Calculated properties

boron nitride (BN) [No. 216], -1% biaxial strain in the (111) plane / LDA / elastic strain energy: 4.064 meV per atom / average in-plane normal stress (+ tensile, − compressive): -11.58 GPa
CaCs2I4 [No. 139], +0.8% biaxial strain in the (001) plane / PET-MAD-S 1.6 (machine-learned potential) / elastic strain energy: 0.565 meV per atom / average in-plane normal stress (+ tensile, − compressive): 0.214 GPa
SnGeSTe [No. 6], +1% biaxial strain in the (100) plane, other dimensions held / optB86b-vdW / elastic strain energy: 1.519 meV per atom / average in-plane normal stress (+ tensile, − compressive): 0.876 GPa
orthorhombic AgCNS [No. 58], -3% biaxial strain in the (001) plane / r2SCAN / elastic strain energy: 3.654 meV per atom / average in-plane normal stress (+ tensile, − compressive): -0.943 GPa
GaAlAsSb [P3m1], -1.2% biaxial strain in the (0001) plane / r2SCAN+D4 / elastic strain energy: 3.583 meV per atom / average in-plane normal stress (+ tensile, − compressive): -1.939 GPa
Au2Pt [No. 12], -2.4% uniaxial strain along [100] / r2SCAN (remark: doubtful) / elastic strain energy: 0.850 meV per atom
GeAs2Te4 [R-3m], +1.2% biaxial strain in the (0001) plane / rVV10 / elastic strain energy: 2.009 meV per atom / average in-plane normal stress (+ tensile, − compressive): 0.905 GPa
8H-silicon carbide, +3% uniaxial strain along [0001] / PET-MAD-S 1.6 (machine-learned potential) / elastic strain energy: 13.67 meV per atom / uniaxial tensile stress (negative in compression): 14.03 GPa